{"formula": "otherwise H-passivated 4H-SiC (0001̄) surface", "case": "reaction H(g) + F* → HF(g) (abstraction by a radical) at a surface C atom, one C neighbour carrying H, 0.98 nm² slab cell", "xc": "r2SCAN+rVV10", "saddle-point distance R(H···F) of the bond formed in the reaction [Å]": 1.38, "saddle-point distance R(C···F) of the bond broken in the reaction [Å]": 1.68, "lower bound on the imaginary frequency of the transition state [cm⁻¹]": 1124}
{"formula": "β-Si3N4(0001) with 6.0 OH and 6.0 NH per nm², carrying the product of O-H* + MoF6 → O-MoF5* + HF", "case": "reaction MoF5* + H2 → MoHF4* + HF, surface cell area 1.50 nm²", "xc": "r2SCAN+rVV10", "remark": "the slab has a lower form", "H–F separation at the saddle point for the bond that forms [Å]": 1.16, "Mo–H separation at the saddle point for the bond that forms [Å]": 1.86, "transition-state distance of the cleaved H-H bond [Å]": 0.99, "Mo–F separation at the saddle point for the bond that breaks [Å]": 2.20, "lower bound on the imaginary frequency of the transition state [cm⁻¹]": 734, "ZPE correction to the transition-state energy, relative to the separated reactants [eV]": 0.12}
{"formula": "amorphous SiO₂ with 4.1 OH nm⁻² after the reaction O-H* + WF₆ → O-WF₅* + HF", "case": "reaction WF5* + H2 → WHF4* + HF, surface cell area 1.45 nm²", "xc": "r2SCAN+rVV10", "remark": "one patch of a glass that a learned potential made; the reference surface relaxed to a lower form; the slab has a lower form", "H–F separation at the saddle point for the bond that forms [Å]": 1.15, "W–H separation at the saddle point for the bond that forms [Å]": 1.87, "transition-state distance of the cleaved H-H bond [Å]": 1.01, "W–F separation at the saddle point for the bond that breaks [Å]": 2.16, "lower bound on the imaginary frequency of the transition state [cm⁻¹]": 667, "ZPE correction to the transition-state energy, relative to the separated reactants [eV]": 0.14}